Q: What does r²SCAN+rVV10 on r²SCAN geometries give for the recoil ejection of SiCl3 from the surface of Cl/Si(100) at a coverage of 8.5 nm⁻² (substrate initially bare with p(2×2) buckled dimers) (SiCl₃ with 1 Si-Si bond to the surface given a translational kick straight out along the normal, its Si starting 1.35 Å under the highest atom, in a 1.18 nm² cell at 0 K) (remark: the same calculation in r2SCAN missed its lab check on differences between elements' cohesive energies)?
A: The frozen-fragment dissociation energy for loss of neutral SiCl₃ is 3.01 eV.